Simulation summary

At the PBEsol (partly with r²SCAN force constants) + T-matrix and Boltzmann transport level, a C_Ga center in GaAs (q = +1, n_def = 1 × 10²⁰ cm⁻³, no scattering by free carriers) (remark: the same calculation in r2SCAN missed its lab check on dopants that give free carriers) shows an average phonon-defect scattering rate at 0.5 THz due to the mass difference only of 0.0090 ns⁻¹, an average phonon-defect scattering rate at 1 THz due to the mass difference only of 0.16 ns⁻¹, an average phonon-defect scattering rate at 1.5 THz due to the mass difference only of 1.2 ns⁻¹, an average phonon-defect scattering rate at 2 THz due to the mass difference only of 6.3 ns⁻¹, an average phonon-defect scattering rate at 3 THz due to the mass difference only of 37 ns⁻¹ and an average phonon-defect scattering rate at 4 THz due to the mass difference only of 8.1 ns⁻¹.
At the HSE06 (partly with r²SCAN force constants) + T-matrix and Boltzmann transport level, a Ni_Al center in alpha-Al2O3 (1 × 10^20 defects per cm^3, each with charge -1 and 2 unpaired electrons, no phonon scattering by free carriers) (remark: the same calculation in r2SCAN missed its lab check on dopants that give free carriers; leaves out scattering by the defect's spin or reorientation) shows an average phonon-defect scattering rate at 2 THz due to the mass difference only of 0.11 ns⁻¹, an average phonon-defect scattering rate at 3 THz due to the mass difference only of 0.71 ns⁻¹, an average phonon-defect scattering rate at 4 THz due to the mass difference only of 3.2 ns⁻¹, an average phonon-defect scattering rate at 6 THz due to the mass difference only of 57 ns⁻¹, an average phonon-defect scattering rate at 8 THz due to the mass difference only of 75 ns⁻¹ and an average phonon-defect scattering rate at 12 THz due to the mass difference only of 34 ns⁻¹.
At the HSE06 (partly with r²SCAN force constants) + T-matrix and Boltzmann transport level, an Y_Zn center in ZnO (q = +1, n_def = 1 × 10²⁰ cm⁻³, no scattering by free carriers) (remark: the same calculation in r2SCAN missed its lab check on dopants that give free carriers; the longest shear waves are probably too slow) shows an average phonon-defect scattering rate at 0.5 THz due to the mass difference only of 0.0014 ns⁻¹ and an average phonon-defect scattering rate at 1 THz due to the mass difference only of 0.023 ns⁻¹.
According to r²SCAN + T-matrix and Boltzmann transport, In on C's site in 4H-SiC (space group P63mc) (4H polytype, hexagonal (h) C site, charge -1, no free-carrier scattering, 1e20 defects/cm³) (remark: this method missed its lab check on dopants that give free carriers) has an average phonon-defect scattering rate at 2 THz due to the mass difference only of 1.2 ns⁻¹, an average phonon-defect scattering rate at 3 THz due to the mass difference only of 9.6 ns⁻¹, an average phonon-defect scattering rate at 4 THz due to the mass difference only of 67 ns⁻¹, an average phonon-defect scattering rate at 6 THz due to the mass difference only of 330 ns⁻¹, an average phonon-defect scattering rate at 8 THz due to the mass difference only of 81 ns⁻¹ and an average phonon-defect scattering rate at 12 THz due to the mass difference only of 75 ns⁻¹.